DFT results

* TaTi3Si4 (Pmmm), neutral O interstitial, 32-atom cell, from the pure elements: DFT-PBEsol (remark: doubtful: it includes the strain energy of another functional's geometry) ΔEf -1.49 eV
* ordered Mg0.8Zn0.2O (R-3m), Au on the Mg site (Au_Mg) (site 2 of 2), 1/16 substitution: vdW-DF-C09 (remark: doubtful: the moment doesn't fit the electron count, so bands are partly filled on this k-mesh) total spin moment per cell 0.749 μ_B, largest local magnetic moment (spin contribution) 0.330 μ_B
* CaCdPb (P-62m), (10-10) face, t_film = 13.3 Å: DFT-PBEsol surface energy 0.80 J/m²
* aluminium trichloride (AlCl3) (C2/m): PBE+D3(BJ) average spacing between adjacent layers 5.869 Å
* WGeSi (Cmcm), (001) face, t_film = 4.6 Å: PW91 (remark: doubtful: it includes the strain energy of another functional's geometry) surface energy 1.72 J/m²
* Si2CGe (R3m), (11-20) face, t_film = 6.7 Å: DFT-PBEsol N(E) within ~0.2 eV of EF 0.335 states/eV per atom
* orthorhombic magnesium silicon nitride, (010) face, t_film = 6.5 Å: HSE06@PBE calculated VBM–CBM gap 3.97 eV; vs experiment: bulk MgSiN2 (Pna21): band gap = 5.6 eV (X-ray emission and absorption)
* InGa3Al2P6 (P3m1): hybrid DFT (HSE06) calculated largest gap near EF 1.802 eV, calculated E_gap (HOMO-LUMO) 1.802 eV
* Sc2Ge2SeS4 (P3m1): DFT (LDA) electron band mass 0.33 m0
* CdMgZn2O4 (Pm): DFT-PBEsol isotropic aggregate VP 5.640 km/s, transverse acoustic velocity vT in polycrystalline form 2.482 km/s, Debye temperature ΘD from the average sound velocity 356.0 K
* Cd2SSe (R-3m), (11-20) surface, 4.0 Å film: DFT-PBE ionization energy 5.37 eV
* δ-zinc(II) chloride, (100) face, t_film = 9.6 Å: DFT-PBEsol surface energy 0.29 J/m²
* TaVO5 (P21/m), (010) face, t_film = 5.6 Å: DFT-PBE ionization energy 6.90 eV
* WSSe (Imm2), sheet, 2 layers: PBE+D3(BJ) conduction band minimum below the vacuum level 3.78 eV
* δ-hafnium(III) nitride, (001) face, t_film = 9.1 Å: WC N(E) within ~0.2 eV of EF 0.449 states/eV per atom
* Na4Li2ZnGa2 (Cm): PET-OMat-S (machine-learned potential) E_f -0.03 eV per atom